DFT results

We ran r2SCAN+rVV10 on C10H13NOS [P-1, no. 2] and found that its G is 5.1 GPa, its E-modulus is 13.2 GPa, its Poisson's ratio ν is 0.30, its crystallographic density Dx is 1.34 g/cc, its bulk modulus B is 10.5 GPa and its universal anisotropy index A^U is 5.0.

We ran r2SCAN on Rb2SrP2O7 [C2/c, no. 15] and found that its ⟨V_Bader⟩(Rb) is 25.5 Å3, its ⟨V_Bader⟩(Sr) is 17.3 Å3, its ⟨V_Bader⟩(P) is 2.9 Å3 and its ⟨V_Bader⟩(O) is 17.3 Å3.